We ran v2-sregTM on the (1 0 0) surface of tetragonal SrAg4 (space group I4/mmm, #139) (film thickness 4.3 Å) (remark: doubtful) and found that its work function is 3.97 eV.
When orthorhombic VAl2 (space group Fddd, #70) is calculated with r2SCAN meta-GGA, the lattice constant a is 5.402 Å, the lattice constant b is 5.402 Å and the lattice constant c is 23.65 Å.
We ran DFT (PBEsol) on the (1 0 0) surface of tetragonal Rh3Cu (space group I4/mmm, #139) (film thickness 5.6 Å) and found that its surface energy is 2.51 J/m2.
When InSnBr3 (space group R-3) is calculated with HSE06 hybrid DFT (remark: doubtful: it includes the strain energy of another functional's geometry), the formation energy is -0.80 eV/atom.
When the (1 0 0) surface of tetragonal VW8 (space group I4/mmm, #139) (film thickness 18.8 Å) is calculated with optB88-vdW, the density of states within about 0.2 eV of the Fermi level is 0.645 states/eV per atom.
We ran r²SCAN+SOC on monoclinic Mo5Ag (space group C2/m, #12) and found that its formation energy is 0.31 eV/atom.
We ran r2SCAN meta-GGA on monoclinic Be2Si2As3P (space group Pm, #6) and found that its mean electron effective mass is 0.33 m_e.
We ran HISS on hexagonal MoAl5 (space group P6322, #182) and found that its density of states within about 0.4 eV of the Fermi level is 0.134 states/eV per atom.
We ran HISS on a substitutional In impurity at the Zr site in trigonal ZrMo2SiC4 (space group P3m1, #156) (substituted fraction x = 1/4) (remark: doubtful: the cell isn't fully relaxed) and found that its density of states within about 0.4 eV of the Fermi level is 0.245 states/eV per atom.
When orthorhombic ZrSbSe (space group Immm, #71) is calculated with r2SCAN meta-GGA, the lowest optical phonon at the zone centre (negative if imaginary) is 76.09 cm⁻¹.
We ran HSE06 hybrid DFT on the (1 0 0) surface of tetragonal Hg3ZnSe4 (space group I-42m, #121) (film thickness 15.0 Å) and found that its calculated band gap is 1.07 eV.
We ran r2SCAN meta-GGA on a substitutional Nb impurity at the vanadium site in tetragonal ZrVAg (space group P4/nmm, #129) (substituted fraction x = 1/8) and found that its density of states within about 0.4 eV of the Fermi level is 0.862 states/eV per atom.